## NaHgAs in No. 129
r2SCAN meta-GGA results
formation energy: -0.25 eV/atom

## CuInSi$_4$As$_4$ in No. 13
HSE06 hybrid DFT results
formation energy: -0.08 eV/atom